Calculated properties

r2SCAN+rVV10 gives the reaction SiHCl3(g) → SiHCl2* + Cl* (dissociative adsorption) at two bonded surface atoms (bare Ge and bare Ge) on otherwise H-covered Si(110) (1.25 nm² cell) a ZPE(TS) − ZPE(adsorbed state) of -0.01 eV, a ZPE correction to the transition state energy, referenced to the separated reactants of 0.00 eV, a ZPE shift of the initial-state adsorption energy (before reaction) of 0.01 eV and a change in the product's energy relative to the separated reactants on including ZPE of 0.03 eV.
r2SCAN+rVV10 predicts that the etch step (*O)3Si(OH) + HCl(g) → (*O)3SiCl + H2O(g) (HCl replacing OH) on α-quartz SiO2(10-10) with 7.6 vicinal silanols per nm² (cell area 1.31 nm²) has a zero-point vibrational energy (ZPVE) correction to the barrier height from the adsorbed state of 0.08 eV, a zero-point energy correction to the TS energy with respect to the isolated reactants of 0.14 eV, a zero-point energy term in the adsorption energy of the pre-reaction complex of 0.06 eV and a ZPE contribution to the overall reaction energy (reactants and products both separated) of 0.03 eV.
r2SCAN+rVV10 predicts that the reaction GeH4(g) → GeH3* + H* (dissociative adsorption) at the two atoms of one dimer (bare Ge and bare Ge) on clean Si0.75Ge0.25(001)-(2×1) at the in-plane lattice constant of Si (−1.0% strain) (2.36 nm² supercell) (remark: one random arrangement of the alloy) has a ZPE(TS) − ZPE(adsorbed state) of -0.05 eV, a ZPE correction to the transition state energy, referenced to the separated reactants of -0.02 eV, a ZPE shift of the initial-state adsorption energy (before reaction) of 0.02 eV and a change in the product's energy relative to the separated reactants on including ZPE of 0.04 eV.
r2SCAN+rVV10 predicts that the etch step Cl2(g) → Cl (near the surface, with no covalent bond to it) + Cl (on a further Si), with none of the surface's bonds parted (the first reaction of Cl2 near the Si-Ge back bond of (*Ge)SiCl3; once the site has reacted with 2 Cl2; Ge in place of two of the site's Si neighbours) on Si(100)-(2×1):Cl with one Cl on each dimer atom (1.18 nm² supercell) (remark: includes the strain of a crowded layer) has a ΔE_ZPE for the barrier measured from the adsorbed state of -0.01 eV, a ZPE correction to the transition-state energy (vs. separated reactants) of 0.00 eV and a zero-point energy change upon adsorption prior to reaction of 0.01 eV.
r2SCAN+rVV10 predicts that the reaction N-H* + AlMe2Cl → N-AlMeCl* + CH4 (first ligand exchange) on β-Si3N4(0001), surface coverage 6.0 NH2 nm⁻² and 6.0 NH nm⁻² (1.50 nm² supercell) has a ZPE(TS) − ZPE(adsorbed state) of -0.13 eV, a ZPE correction to the transition state energy, referenced to the separated reactants of -0.05 eV, a ZPE shift of the initial-state adsorption energy (before reaction) of 0.08 eV and a ΔE_ZPE of the overall reaction, from separated reactants to separated products of 0.00 eV.
r2SCAN+rVV10 gives the reaction Cl* + H* → HCl(g) (recombinative desorption) at two bonded surface atoms (Ge-Cl and Ge-H) on otherwise H-covered Ge(110) (1.36 nm² cell) a ZPVE correction to the activation barrier of -0.09 eV and a ΔZPE of reaction (to separated products) of -0.06 eV.
r2SCAN+rVV10 predicts that the reaction EtSH → SEt* + H* (dissociative adsorption) on clean (111) surface of Cu (0.88 nm² supercell) has a ZPE(TS) − ZPE(adsorbed state) of -0.14 eV, a ZPE correction to the transition state energy, referenced to the separated reactants of -0.12 eV, a ZPE shift of the initial-state adsorption energy (before reaction) of 0.03 eV and a change in the product's energy relative to the separated reactants on including ZPE of -0.03 eV.
r2SCAN+rVV10 gives the reaction NH2(g) + H* → NH3(g) (abstraction by a radical) at a surface Si atom on H-covered 4H-SiC(0001) (0.98 nm² cell) a ZPE contribution to Ea (from the adsorbed state) of 0.00 eV, a ZPE correction to the TS energy (relative to separated reactants) of 0.04 eV, a ZPE(adsorbed pre-reaction complex) − ZPE(separated reactants) of 0.04 eV and a zero-point contribution to the reaction energy, with reactants and products each at infinite separation of 0.17 eV.
r2SCAN+rVV10 predicts that the etch step *RhCl2 + *Cl → RhCl3(g) (the Rh is an adatom, and takes Cl from the terrace) on Rh(111) with 1.0 Cl per nm² on its terrace (0.99 nm² cell) (remark: r2SCAN+rVV10's magnetism here may be an artefact) has a zero-point vibrational energy correction to the activation barrier of -0.01 eV.